First-principles data

B2 HfIr in Pm-3m
functional: DFT-r2SCAN
energy of formation: -0.93 eV/atom
experimental value: HfIr (phase not stated): formation enthalpy -196.1 kJ/mol (crystal structure not reported)

Pb2MgF6 in P21
functional: r2SCAN+rVV10
energy of formation: -2.99 eV/atom

Mg3NiO4 in Pm-3m
functional: DFT-HSE06
energy of formation: -2.48 eV/atom

Ba2H2Te in I4/mmm
functional: r2SCAN+rVV10
energy of formation: -1.25 eV/atom

CsHg2TlAs2 in P-3m1
functional: r2SCAN+rVV10
energy of formation: -0.22 eV/atom

TmRhSn in P-62m
functional: DFT-PBE
energy of formation: -0.89 eV/atom

Ta2Mo3 in I4/mmm, no spin
functional: r2SCAN+rVV10
energy of formation: -0.20 eV/atom

filled beta-cristobalite-type CsTaN2 in Fd-3m
functional: r2SCAN+rVV10
energy of formation: -1.16 eV/atom

LiTaF6 in R-3
functional: DFT-r2SCAN
energy of formation: -3.49 eV/atom

ErSbTe in P4/nmm
functional: DFT-PBE
energy of formation: -1.05 eV/atom

TaBO4 in P4/nbm
functional: DFT-r2SCAN
energy of formation: -2.63 eV/atom

LuInO3 in R-3
functional: DFT-HSE06
energy of formation: -2.61 eV/atom

BaTe3 in P-421m
functional: DFT-r2SCAN
energy of formation: -1.07 eV/atom

AcCrS3 in Pnma
functional: DFT-r2SCAN
energy of formation: -1.81 eV/atom

NaHfTe2 in R-3m
functional: DFT-r2SCAN
energy of formation: -0.99 eV/atom

Cs2ScSbTe4 in P2/m
functional: r2SCAN+D3
energy of formation: -1.05 eV/atom

HfTiTe in C2/m
functional: r2SCAN+rVV10
energy of formation: -0.54 eV/atom

Li2MgBeH6 in P-1
functional: DFT-r2SCAN
energy of formation: -0.28 eV/atom

Cs3Pr2Te5 in Pmm2
functional: DFT-PBE
energy of formation: -1.29 eV/atom

Rb3Lu2InO6 in C2/m
functional: DFT-HSE06
energy of formation: -2.31 eV/atom

RaCa2Bi2 in P-3m1
functional: r2SCAN+rVV10
energy of formation: -1.09 eV/atom

MnS·H2O in Pmmn
functional: r2SCAN+rVV10
energy of formation: -1.01 eV/atom

tetragonal YSF
functional: DFT-HSE06
energy of formation: -3.22 eV/atom

Zr6RuRhCu in I4cm
functional: DFT-PBE
energy of formation: -0.36 eV/atom